compound & space group & method & shear modulus G [GPa] & Young's modulus (Y) [GPa] \\
\hline
monoclinic Cr3Al3Li4Sb2O16 & No. 8 & r2SCAN+U & 99 & 249 \\